AgAu<sub>2</sub>Cu<sub>2</sub>In<sub>2</sub> [C2/m] by BEEF-vdW → electronic density of states near the Fermi level (within about 0.2 eV) 0.264 states/eV per atom
Y4Au3Zn [P4/mmm], -3% biaxial strain in the (001) plane by r²SCAN → electronic density of states near the Fermi level (within about 0.2 eV) 0.582 states/eV per atom, average in-plane stress (σ<sub>xx</sub> + σ<sub>yy</sub>)/2 (tensile > 0) -3.870 GPa
tin telluride [P6<sub>3</sub>/mmc] by r²SCAN+rVV10 → electronic density of states near the Fermi level (within about 0.2 eV) 0.159 states/eV per atom, average v<sub>F</sub> 6.322 10⁵ m/s
AlCu<sub>2</sub>Ti [Fm-3m] by TM → electronic density of states near the Fermi level (within about 0.2 eV) 0.418 states/eV per atom, average v<sub>F</sub> 5.042 10⁵ m/s
AlNiRu [P3m1] by vdW-DF-cx → electronic density of states near the Fermi level (within about 0.2 eV) 1.075 states/eV per atom, maximum local spin moment 0.000 μB
Ga<sub>3</sub>Pd<sub>2</sub>RhY<sub>3</sub> [P-62m], in the Sc<sub>3</sub>RhPd<sub>2</sub>Ga<sub>3</sub> lattice by HSE → electronic density of states near the Fermi level (within about 0.2 eV) 0.477 states/eV per atom
N<sub>5</sub>Zr<sub>4</sub> [I4/m] by SCAN → electronic density of states near the Fermi level (within about 0.2 eV) 0.190 states/eV per atom
Hf<sub>3</sub>In<sub>3</sub>Ti<sub>2</sub> [Immm] by SOGGA → electronic density of states near the Fermi level (within about 0.2 eV) 0.824 states/eV per atom
niobium diphosphide [P6/mmm] by r²SCAN → electronic density of states near the Fermi level (within about 0.2 eV) 0.658 states/eV per atom, average v<sub>F</sub> 6.481 10⁵ m/s
CsLiNaNiO<sub>2</sub> [I-4m2] by r²SCAN → electronic density of states near the Fermi level (within about 0.2 eV) 0.812 states/eV per atom, spin polarization around the Fermi energy -100 %, maximum local spin moment 0.802 μB
AlNTi<sub>2</sub> MAX phase by GGA-PBEsol → electronic density of states near the Fermi level (within about 0.2 eV) 0.462 states/eV per atom
Mg<sub>7</sub>Zn [P-6m2], uniaxial strain ∥ [1-100]: -1% by rVV10 (remark: doubtful) → electronic density of states near the Fermi level (within about 0.2 eV) 0.345 states/eV per atom
Sb<sub>3</sub>Sn [R-3m], uniaxial strain ∥ [11-20]: +2% by HSEsol → electronic density of states near the Fermi level (within about 0.2 eV) 0.265 states/eV per atom
rubidium lithium gold bromide RbLiAuBr4 [Pmmm, #47] by LDA → electronic density of states near the Fermi level (within about 0.2 eV) 0.205 states/eV per atom
CuGa<sub>2</sub>PtSr [P4/nmm], (001)-plane biaxial strain: +1.5% by AM05 (remark: doubtful) → electronic density of states near the Fermi level (within about 0.2 eV) 0.490 states/eV per atom
Zr3Pd3Al2Ga [Amm2] by GGA-PBEsol → electronic density of states near the Fermi level (within about 0.2 eV) 0.444 states/eV per atom